NaSbF₆ in R-3 / GGA-PBE / shear modulus 6.4 GPa / modulus of elasticity 14 GPa
TlF₃ in Fd-3m / r²SCAN / shear modulus 14 GPa / modulus of elasticity 36 GPa
HfRu₃B in P4/mbm / r²SCAN / shear modulus 134 GPa / modulus of elasticity 345 GPa
Hf₂Cr₃Fe in R-3m / GGA-PBE / shear modulus 66.1 GPa / modulus of elasticity 177 GPa
CdZn2F6 in R-3 / r2SCAN+rVV10 / shear modulus 22 GPa / modulus of elasticity 57 GPa
MoO₃ in P2₁/m, no spin / r2SCAN+rVV10 / shear modulus 34.5 GPa / modulus of elasticity 82.6 GPa
CsAlTi₂O₆ in P-1 / r2SCAN+rVV10 / shear modulus 39.2 GPa / modulus of elasticity 102 GPa
ScTiVMoC₄ in P3m1 / r²SCAN / shear modulus 146 GPa / modulus of elasticity 370 GPa
EuB₃C₃ in Pm-3n / GGA-PBE / shear modulus 113 GPa / modulus of elasticity 292 GPa
FeNiAl2 in P4/mmm / r²SCAN / shear modulus 100 GPa / modulus of elasticity 240 GPa
Li₃Tl in Pm-3m / r²SCAN / shear modulus 7 GPa / modulus of elasticity 19 GPa
KAlGe3O8 in P42/m / r2SCAN+rVV10 / shear modulus 74 GPa / modulus of elasticity 196 GPa